Simulation summary

compound & symmetry & case & functional & remark & result \\
\hline
W at the Rh/TiN coincidence phase boundary with (111) planes facing each other and Ti-terminated TiN & - & one solute atom per 1.00 nm², matched at 16:13 surface cells, rotated by 13.9°, TiN strained by -0.4% and -0.4% & PBEsol & the same calculation in r2SCAN missed its lab check; an idealized interface, with no sites tried inside the TiN; the conductor would break within itself first & effect of solute on work of separation, per solute atom, Rice-Wang (positive = cohesion-enhancing, negative = embrittling), Rh-side fracture surface carrying the solute -0.47 eV \\
free-standing TiO2 in the rutile structure (P42/mnm, (100) slab, thickness = 6 cation layers) & - & 2×2 cell, with 3 × (O replaced by 2 F) on each face per 54 Å² cell & r²SCAN+rVV10 & not checked against measurements & cation Bader charge averaged over cation layer 1 on both sides (layer 1 = outermost) 2.35 e; cation Bader charge averaged over cation layer 2 on both sides (layer 1 = outermost) 2.36 e; cation Bader charge averaged over cation layer 3 on both sides (layer 1 = outermost) 2.36 e \\
BN & F-43m & interstitial Al & HSE06 & a lower state may be missing; the guest may have taken a host atom's site; the host's gap may be too narrow; this method missed its lab check & (+3/+1) thermodynamic transition level above the valence band edge 1.97 eV; (+3/+1) thermodynamic transition level below the conduction band edge 3.82 eV; (+1/0) thermodynamic transition level above the valence band edge 3.56 eV; (+1/0) thermodynamic transition level below the conduction band edge 2.23 eV \\
a-InGaZnO4 obtained at a quenching rate of 3 K ps⁻¹ & - & Ga atom (with a share of the trapped electrons; neighbours O at 1.93, 2.02, 2.04 and 2.09 Å; nearest metal In at 2.76 Å; 3.01 Å from the defect) at interstitial H (charge -1; as a hydroxyl; nearest metals Zn at 2.3 Å, Zn at 2.5 Å, In at 2.6 Å, In at 2.6 Å and Ga at 3.0 Å) & LAK ΔSCF on r²SCAN geometries & not checked against measurements; a learned potential made the glass; it may ionize in a larger cell; metals trap two of the electrons, and in HSE06 such forms are almost never as stable as charge +1; without the cell's charged background, about 0.2 eV higher per unit of positive charge & core-electron binding energy shift ΔCEBE of Ga 2p from the Ga mean in the defect-free film -0.61 eV \\
WSi2 (tungsten disilicide) & I4/mmm, No. 139 & hydrogen at an interstitial site & r²SCAN & not checked against measurements & defect formation energy relative to the lowest-energy H site at the W-rich limit where a native defect becomes spontaneous 1.48 eV; defect formation energy relative to the lowest-energy H site at the Si-rich limit where a native defect becomes spontaneous 0.77 eV; formation energy above that of the most favorable H site, for chemical potentials at the middle of their allowed range 0.10 eV \\
Cu2O(100) with 5.6 bridging OH per nm² (a model of copper's native oxide) versus amorphous SiO2 with 4.1 OH per nm² & - & initial uptake of MoCl5 after the inhibitor (dimethylamino)trimethylsilane (100 Pa; a layer with a one-molecule gap in each cell wherever it stays), precursor at 10 Pa & transition-state theory on optB88-vdW//r²SCAN+rVV10 (no better than guessing on published processes) & r2SCAN+rVV10 missed its lab check on sticking probabilities; first steps on ideal surfaces, not a film's selectivity; one patch of a glass that a learned potential made; the slab has a lower form; this approach missed its lab check on selectivity; uptake on oxidised Cu may be too high & base-10 logarithm of the oxidized-Cu-to-SiO2 uptake rate ratio at 250 °C 5.6 \\
bare (110) face of tungsten & - & reaction HfCp(NMe2)3 → Hf(C5H5)(NMe2)2* + NMe2* (HfCp(NMe2)3 = (cyclopentadienyl)tris(dimethylamido)hafnium) at a full inhibitor layer of ethanethiol (bound by EtSH → C2H5S* + ½ H2; 6.1 per nm²), 1.48 nm² cell, gas at 10 Pa & transition-state theory on optB88-vdW//r²SCAN+rVV10 & not checked against measurements; from a constrained structure, not a true saddle; with estimated vibrations & log10(k/s⁻¹) from the adsorbed state at 250 °C -45.9 \\
reaction 3 IrCl(CO)3(g) + 13/2 SiH4(g) → Ir3Si5(s) + 3/2 SiCl2(g) + 9 CO(g) + 13 H2(g) & - & - & r²SCAN+rVV10//rev-vdW-DF2 & this method missed its lab check, putting depositions too far uphill & ΔE_rxn (electronic) 0.04 eV; reaction free energy ΔG(T = 200 °C, p_i = 1 bar for each gas) -8.80 eV; reaction free energy ΔG(T = 300 °C, p_i = 1 bar for each gas) -10.45 eV; reaction free energy ΔG(T = 400 °C, p_i = 1 bar for each gas) -12.12 eV \\
amorphous oxide with a metal composition of In:Ga:Zn = 4:1:1 & - & Zn atom (bonded to 4 O at 1.89 to 2.09 Å), defect-free, quenched sample 4 & HSE06 on r²SCAN geometries & such values missed their lab check; a learned potential made the glass; the sign means little, as η is near 1 & ⁶⁷Zn quadrupole coupling C_Q (eQV_zz/h) -23.4 MHz \\
1 ML H(fcc)/Ru(0001) & - & surface Ru atom (bonded to 3 H and 9 Ru, and to C of the adsorbate; level with the adsorbate-free surface's top heavy atom) beside intact adsorbed 3-hexyne, coverage 0.99 per nm² & r²SCAN+rVV10 & at best metastable, as a reacted form is lower; a bond of the surface opens & Ru-H bond length (min) 1.90 Å; longest Ru–H bond length 2.01 Å; Ru-Ru bond length (min) 2.58 Å; longest Ru–Ru bond length 2.72 Å; substrate–adsorbate bond distance d(Ru–C) 2.52 Å \\
TiSi (titanium monosilicide) & Pnma, No. 62 & Si–vacancy pair on the Ti sublattice & r²SCAN & not checked against measurements; its lowest form is 2 × Ti vacancy plus Si interstitial; a lower path may exist; uses lower magnetic states in which it wasn't relaxed & activation volume for migration along the a axis 4.9 Å3; ν_0 (Vineyard), a-axis hop 39 THz; magnitude of the imaginary frequency at the saddle point for migration along a 3.7 THz \\
Ir(111), with a quarter layer of O in fcc hollows (2×2) & - & band of the antisymmetric Ir-O stretch of O bonded to three Ir (8 modes per cell), 1.0 nm² cell & PBEsol & not checked against measurements & infrared band strength per cell for out-of-plane polarisation 0.0 km/mol \\
amorphous In-Ga-Zn oxide (In:Ga:Zn = 5:1:3) & - & O atom (bonded to 1 In, 1 Ga and 1 Zn; 3.12 Å from the defect) at interstitial H (charge -1; as a hydroxyl; nearest metals Zn at 2.3 Å, Zn at 2.6 Å, Zn at 2.6 Å, In at 2.7 Å and Ga at 3.0 Å) & LAK on r²SCAN geometries & such values missed their lab check; a learned potential made the glass; it may ionize in a larger cell; metals trap two of the electrons, and in HSE06 such forms are almost never as stable as charge +1 & C_Q(¹⁷O) 3.75 MHz \\
monoclinic gallium oxide & - & pair made of a vacancy on the oxygen sublattice and nitrogen at the oxygen position, charge +2, spin 1/2, on the O site with 4 Ga at a mean 2.01 Å and the O site with 3 Ga at a mean 1.87 Å, about C1 symmetry, nucleus: O with 3 Ga at 1.82 to 1.99 Å, 2.57 Å from the atom with the most spin & PBEsol on HSE06 geometries & - & isotropic hyperfine interaction with the oxygen-17 nucleus -37.1 MHz; electron–nuclear dipolar coupling constant T for ¹⁷O (A∥ = A_iso + 2T) -14.6 MHz; ¹⁷O C_Q 3.70 MHz; integrated spin magnetization in the atom's Voronoi volume 0.091 electrons \\
4H-SiC & P63mc & interstitial Ta, in its lowest form at each charge & r²SCAN & not checked against measurements & algebraically smallest eigenvalue of P_ij, the elastic dipole tensor, in the +2 charge state with E_F at the valence-band edge (positive if the crystal expands) 24.7 eV; intermediate principal component of the defect elastic dipole in charge state +2, Fermi energy at the valence-band maximum, positive for a defect that expands the host 27.0 eV; P_1 in the +2 charge state for E_F = E_v (elastic dipole principal values ordered P_1 ≥ P_2 ≥ P_3, positive for dilatation of the crystal) 27.6 eV \\
α-quartz SiO2(0001) surface with a geminal silanol density of 9.7 nm⁻² & - & ordered monolayer of the aminosilane C16H37NSi (O-H* + R-SiMe2(NMe2) → O-SiMe2R* + HNMe2, R = dodecyl), 2.44 molecules per nm², 2 per cell & rev-vdW-DF2 & this kind of calculation missed its lab check; such changes were mostly too negative & coating-induced work function change Δφ from the vacuum level shift under flat-band conditions -0.98 eV \\
Pca2_1 Hf0.5Zr0.5O2 (010) slab in vacuum (6 cation layers) & - & polar axis c, Hf and Zr in alternate planes, at +3% biaxial strain, bare & one-shot HSE06 on r²SCAN+rVV10 orbitals and geometries & this method missed its lab check; the k-mesh can miss a band edge & E_vac − E_VBM(bulk) averaged over both surfaces 8.68 eV \\
amorphous Sn-Zn oxide (Sn:Zn = 1:1) & - & - & TASK & a learned potential made the glass; not checked against measurements & average effective electron mass 0.277 m_0 \\
clean TiN(100) with adsorbed H2Se & - & coverage 0.86 per nm², intact & RPBE & the program warned about an electronic state & minimum Se-Ti distance between adsorbate Se and surface Ti 3.06 Å \\
a-Al2O3 with a surface OH coverage of 7.2 per nm² & - & reaction [C2H3O2]* + WF6 → F* + [C2H3O2]WF5* at a full inhibitor layer of acetic acid (bound by AcOH + OH* → C2H3O2* + H2O; 5.4 per nm²), 1.11 nm² cell & HSE06-D3(BJ)//r²SCAN+rVV10 & not checked against measurements; one patch of a glass that a learned potential made; other bonds change too; the reference layer relaxed to a lower form; the slab has a lower form & ΔE_rxn (separated reactants → adsorbed products) 0.28 eV \\
2×1-reconstructed clean Ge(001) & - & reaction BH3(g) → BH2* + H* (dissociative adsorption; BH2 goes to the Ge atom and H to the Sn atom) at neighbouring atoms of two dimers in one row (bare Ge and bare Sn), 2.56 nm² cell & r²SCAN+rVV10 & not checked against measurements & adsorption energy of the reactant before it reacts (negative values mean binding) -1.48 eV; reaction energy with the separated reactants as the zero of energy, to the product -0.77 eV; E_rxn at the most stable site found (product vs. separated reactants) -1.35 eV \\
C dopant on the N sublattice at the (21-30)-plane 180° domain wall in wurtzite AlN & - & an IDB* with a kink every 2½ cells, whose step moves those kinks, at +2% biaxial strain across the polar axis, charge -1, one defect per 82 Å² of wall & LDA on r²SCAN+rVV10 geometries & not checked against measurements; uncorrected for its images' field, which can attract the wall & defect binding energy at the domain wall, where positive values favour binding 0.013 eV; magnitude of the defect energy difference between the two domains 0.000 eV \\
PH3 adsorbed on the clean, buckled-dimer Si(100)-p(2×2) surface & - & coverage 0.85 per nm², intact & CCSD(T)-corrected RPA+rSE//r²SCAN+rVV10 & not checked against measurements & adsorbate binding energy E_b (more negative = stronger binding) -1.24 eV \\
alpha-germanium selenide & - & arsenic at the germanium position & DD-RSH-CAM & - & shortest As–Se bond length, q = +1 2.41 Å; displacement of As from the lattice site in charge state +1 0.29 Å; shortest As–Se bond length, q = -1 2.44 Å; displacement of As from the lattice site in charge state -1 0.85 Å \\
beta-silicon nitride & P6_3/m, No. 176 & pair made of a silicon-on-nitrogen antisite defect and aluminum at the silicon position, charge +4, Cs symmetry, local vibrational mode: the highest of 3, mostly of atoms other than the defect's Al, in a phonon gap & r²SCAN & its lab check passed, but had no case like this & harm. freq. 803 1/cm \\
gas-phase dissociative electron attachment e⁻ + GeCl2(OiPr) → GeCl(OiPr)⁻ + Cl & - & - & ωB97M-V//ωB97X-D3(BJ) & not checked against measurements & 0 K thermochemical limit for the reaction 1.01 eV \\
unsupported 2-cation-layer ZrO2 (-111) slab cleaved from the monoclinic P21/c phase & - & with 4 × (O replaced by 2 F) on each face per 44 Å² cell & r²SCAN+rVV10 & not checked against measurements; it may have no barrier to the lower form; only metastable & mean cation q_Bader (cation layer 1 from the higher-E_vac face) 2.75 e; mean cation q_Bader (cation layer 2 from the higher-E_vac face) 2.75 e \\
Pca2_1 HfO2 (010) slab in vacuum (6 cation layers) & - & polar axis c, at +3% biaxial strain, bare & one-shot HSE06 on r²SCAN+rVV10 orbitals and geometries & not checked against measurements; it may have no barrier to the lower form; only metastable; the k-mesh can miss a band edge & VBM depth below the mean vacuum level of the two faces 8.19 eV; depth of the conduction band minimum below the vacuum level, averaged over both faces 2.85 eV; calculated bandgap (counting any surface states) 5.34 eV \\
the gas-phase reaction BMe2(NEt2) → BHMe2 + EtN=CHMe & - & - & PBE0-D3(BJ) & - & absolute value of the TS imaginary frequency 273 1/cm; C···H separation in the TS structure for the bond undergoing scission 2.034 Å; B···N separation in the TS structure for the bond undergoing scission 1.864 Å; r‡(B···H), forming 1.236 Å \\
H-covered GaN(0001) & - & reaction AlCl3(g) + H* → AlCl2* + HCl(g) (exchange with a surface group; the molecule's Cl atom bonds to the surface group's H atom, and the rest of the molecule stays on the surface) at a surface Ga atom, H on three top atoms in four, 1.05 nm² cell & transition-state theory on RPBE//r²SCAN+rVV10 & not checked against measurements; the products lie above the transition state & lg(r/s⁻¹) per free surface site, gas → TS, 1 Torr, 700 °C -2.7; lg(r/s⁻¹) per free surface site, gas → TS, 1 Torr, 900 °C -2.0; lg(r/s⁻¹) per free surface site, gas → TS, 1 Torr, 1100 °C -1.5; log10(k/s⁻¹) from an intermediate at 700 °C 6.8; log10(k/s⁻¹) from an intermediate at 900 °C 7.9; log10(k/s⁻¹) from an intermediate at 1100 °C 8.6 \\
SrHg3 & P6_3/mmc, No. 194 & r2SCAN structure & r²SCAN + SOC + Boltzmann transport with a constant mean free path & the same calculation in r2SCAN missed its lab check & 1/(e·abs(mean R_H)) at 295 K 3.08 ×10²² cm⁻³; Hall mobility per nm of mean free path at 295 K 1.12 cm²/Vs \\
SiH3SiH2(ads) on F-precovered Mo(110) with an F areal density of 7.1 × 10^14 cm⁻² & - & 1.12 nm² cell & r²SCAN+rVV10//rev-vdW-DF2 & the same calculation in rev-vdW-DF2 missed its lab check on clean surfaces; the layer rearranges into a higher form than its reference, and a lower one may exist; an adsorbate has partly split & formation energy referenced to gas-phase SiH4 and H2 -3.71 eV; ΔΔE_ads vs. clean surface (positive = weaker binding) -1.24 eV \\